{"formula": "reaction Ru(CH3NC(CH3)NCH2)(Me-amd)* → Ru(Me-amd)* + CH3NC(CH3)NCH2* on Ru(10-11)", "case": "Me-amd: N,N'-dimethylacetamidinate", "xc": "harmonic transition-state theory on RPBE//rev-vdW-DF2", "remark": "the barrier may be too low, as DFT didn't follow the whole path", "log10 of the forward rate constant in s⁻¹ (200 °C)": 5.0, "log10 of the forward rate constant in s⁻¹ (300 °C)": 6.8, "log10 of the forward rate constant in s⁻¹ (400 °C)": 8.0, "log10 of the backward rate constant in s⁻¹ (300 °C, per site at unit coverages)": 1.9}
{"formula": "surface step Mo(CH₂CHCH₂)₂* + O* → Mo(CH₂CHCH₂)* + CH₂CH(CH₂)O* on the (110) face of molybdenum", "xc": "harmonic transition-state theory on optB88-vdW//rev-vdW-DF2", "remark": "the same calculation in rev-vdW-DF2 missed its lab check on barriers; only an estimate, as no saddle converged", "log10 of the forward rate constant in s⁻¹ (200 °C, per site at unit coverages)": -15.4, "log10 of the forward rate constant in s⁻¹ (300 °C, per site at unit coverages)": -10.5, "log10 of the forward rate constant in s⁻¹ (400 °C, per site at unit coverages)": -7.0, "log10 of the backward rate constant in s⁻¹ (300 °C, per site at unit coverages)": 9.2}